m-hafnium dioxide, interstitial C, net spin 0 μB at charge +2 and 1 μB at charge +1; DD-r²SCAN (remark: from an extrapolated curve; such barriers missed their lab check, and real ones can be far lower); classical e⁻ capture barrier (CCD curve crossing, q_initial = +2): 0.49 eV